GGA-PBEsol run on a single Mo adatom on Rh(111) under 3% of biaxial compression finished: adatom–Rh bond length (shortest) at the lowest-barrier diffusion transition state = 2.24 Å, adatom height at the transition state of the easiest hop, relative to the clean surface's outermost atom = 1.77 Å, Bader charge at the transition state for the most favourable hop = 0.69 e, adatom spin moment magnitude (Hirshfeld) at the lowest-barrier hopping saddle point = 0.00 μ_B